DFT results

## gaseous SiMe2(CF3), name: dimethyl(trifluoromethyl)silicon
ωB97M-V//ωB97X-D3(BJ) results
energy change on structural relaxation of the cation after vertical ionization: -1.06 eV
energy of the optimised anion relative to the vertically formed anion: -0.69 eV